Calculated properties

Ni3GeSi2 (P21/m), +1% biaxial strain in the (001) plane | PET-OMat-S (machine-learned potential) | volume per atom 12.3 Å3/atom
C3 O8 W1 (C2, monoclinic) | PBEsol | volume per atom 9.3 Å3/atom
Li3 Nb1 S4 (P-43m, cubic), +2.25% biaxial strain parallel to (001) | r2SCAN | volume per atom 29.2 Å3/atom
Hf1 O8 Sn3 (Cm, monoclinic) | PBEsol | volume per atom 14.2 Å3/atom